Computed values

Cu4WSe5 in I4/mmm by r2SCAN+rVV10 -> formation enthalpy -0.05 eV per atom
CuMgGe3N5 in Cmcm by r2SCAN -> formation enthalpy -0.09 eV per atom
chromium vanadium telluride CrVTe4 in P2/m by r2SCAN+rVV10 -> formation enthalpy -0.45 eV per atom
Ge3SiTe5 in P31m by r2SCAN+rVV10 -> formation enthalpy -0.07 eV per atom
nickel scandium niobium oxide Ni2ScNbO6 in P-1 by r2SCAN+U -> formation enthalpy -2.54 eV per atom
platinum titanium fluoride PtTiF7 in C2/c by r2SCAN+rVV10 -> formation enthalpy -2.64 eV per atom
Y2Te2S in Pbcn by r2SCAN+rVV10 -> formation enthalpy -1.87 eV per atom
bismuth palladium oxide BiPdO3 in C2/c by r2SCAN+U+rVV10 -> formation enthalpy -1.01 eV per atom
InSnBSe5 in P-1 by r2SCAN+rVV10 -> formation enthalpy -0.40 eV per atom
lanthanum hafnium oxide La2HfO4 in I4/mmm by r2SCAN -> formation enthalpy -3.35 eV per atom
Y2MnFeCo2Si4 in P-4m2 by r2SCAN -> formation enthalpy -0.68 eV per atom
Li2AgF6 in P21/c by r2SCAN -> formation enthalpy -1.96 eV per atom
zirconium silicide ZrSi3 in Pmma by r2SCAN -> formation enthalpy -0.45 eV per atom
MgAl2SiO6 in P2_12_12_1 by r2SCAN -> formation enthalpy -3.17 eV per atom
scandium zirconium nitride ScZrN in P3m1 by r2SCAN -> formation enthalpy -1.36 eV per atom
indium niobium sulfide In3NbS6 in P1 by r2SCAN+rVV10 -> formation enthalpy -0.90 eV per atom